## Pd₃TeSe₃ (Cm)
r²SCAN results
shear sound speed (polycrystalline): 1.713 km/s
elastic Debye temperature θD: 208.8 K

## Pd₃Ba₂As₃ (Immm), neutral vacancy on the As sublattice (3-fold site), 32-atom cell
PBEsol results
density of electronic states g(E) within roughly 0.4 eV on either side of the Fermi level: 0.394 states/eV per atom

## CoFeLaB₂ (I4̄m2), neutral La on the Fe site, 25-atom cell
r2SCAN+rVV10 results
remark: doubtful: the average over energy may be far from the value at the Fermi level itself, and can even change the other way
density of electronic states g(E) within roughly 0.4 eV on either side of the Fermi level: 0.504 states/eV per atom

## NiHfSi₂(100) surface (P4/nmm), 11.0 Å film
r²SCAN results
avg. NN distance rNN: 2.423 angstrom
height difference between the highest and lowest nuclei in the film: 9.506 angstrom
minimum interatomic distance: 2.174 angstrom

## PtVSe₄, W replacing vanadium in a sheet, 1 in 6
r²SCAN results
lattice parameter a: 3.587 angstrom
unit cell dimension b: 5.975 angstrom
thickness excluding van der Waals radii: 3.522 angstrom
mean distance between the dopant and its 6 nearest neighbours: 2.560 angstrom
ΔA_atom/A_atom: 0.340 %

## tantalum arsenide(112̄0) surface (P6₃/mmc), 10.0 Å film
PBEsol results
density of electronic states g(E) within roughly 0.2 eV on either side of the Fermi level: 0.403 states/eV per atom

## ordered ZnS₀.₇₅Te₀.₂₅ (Cm)
Stillinger-Weber (force field) results
cell volume per atom: 22.2 Å^3/atom

## Ta₂ScYO₈ (C2), P replacing O (site 4 of 4), 1 in 16
PBEsol results
net spin magnetic moment per cell: 0.999 μ_B
largest on-site spin moment: 0.293 μ_B

## ScS (P63/mmc), W substituting for Sc, 1 in 18
PBEsol results
density of electronic states g(E) within roughly 0.4 eV on either side of the Fermi level: 0.588 states/eV per atom

## MoW₅Ta(100) surface (Fmm2), 7.9 Å film
HISS results
density of electronic states g(E) within roughly 0.2 eV on either side of the Fermi level: 0.556 states/eV per atom

## Ir₅TiSc₄ (P4/mmm)
r2SCAN+SOC results
remark: doubtful
density of electronic states g(E) within roughly 0.2 eV on either side of the Fermi level: 0.422 states/eV per atom

## CdCN2 (R-3m), (10-10) surface, 5.1 Å film
HSE06 results
remark: doubtful: it includes the strain energy of another functional's geometry
surface energy σ: 0.95 J m-2